DFT results

Within HSE06, the (100) surface of cubic RbCdF3 (Pm-3m) (ending in RbF over CdF2, from the bulk band edges) is found to have an ionization energy of 7.07 eV.

Within HSE06, the (11-20) trigonal Zn7MgO8 surface (No. 156) (top layer MgZn3O4, then Zn4O4, from the bulk band edges) is found to have an ionization energy of 6.75 eV.

The (20-1) surface of Si2SeS3 (Cm) (ending in S over Se, from the bulk band edges) was studied in HSE06, where its ionization energy equals 6.60 eV.

Within r2SCAN, the (110) tetragonal MnRb3H5 surface (No. 140) (top layer a half-occupied layer of Rb2H2, then Rb, from the bulk band edges) is found to have an ionization energy of 3.81 eV.